{"compound": "α-cristobalite SiO2(101) with 4.9 single silanols per nm²", "system": "reaction Si-O-H* + InMe3 → Si-O-InMe2* + CH4 (next cycle's ligand exchange; following O-H* + SiCl4 → O-SiCl3* + HCl and then O-SiCl3* + H2O → O-SiCl2(OH)* + HCl and then O-SiCl2(OH)* + H2O → O-SiCl(OH)2* + HCl and then O-SiCl(OH)2* + H2O → O-Si(OH)3* + HCl; the grafted Si is bonded to one O of the surface), 1.63 nm² cell", "method": "transition-state theory on HSE06-D3(BJ)//r2SCAN+rVV10 with a ωB97M-V cluster correction", "remark": "r2SCAN+rVV10 missed its lab check on barriers", "log10 of the rate of crossing the barrier in s⁻¹ (from the gas at 1 Torr, per free site, 100 °C)": 3.0, "log10 of the rate of crossing the barrier in s⁻¹ (from the gas at 1 Torr, per free site, 200 °C)": 2.5, "log10 of the rate of crossing the barrier in s⁻¹ (from the gas at 1 Torr, per free site, 300 °C)": 2.2, "log10 of the rate of crossing the barrier in s⁻¹ (from the gas at 1 Torr, per free site, 400 °C)": 2.0, "log10 of the rate constant of crossing the barrier in s⁻¹ (from the adsorbed state, 100 °C)": 3.3, "log10 of the rate constant of crossing the barrier in s⁻¹ (from the adsorbed state, 200 °C)": 5.3}
{"compound": "otherwise H-passivated Ge(001)-2×1 surface", "system": "reaction AsCl3(g) → AsCl2* + Cl* (dissociative adsorption) at the two atoms of one dimer (bare Ge and bare Ge), in-plane supercell area 2.56 nm²", "method": "transition-state theory on rev-vdW-DF2//r2SCAN+rVV10", "remark": "r2SCAN+rVV10 missed its lab check on barriers; a barrierless path may exist", "log10 of the rate of crossing the barrier in s⁻¹ (from the gas at 1 Torr, per free site, 500 °C)": 4.1}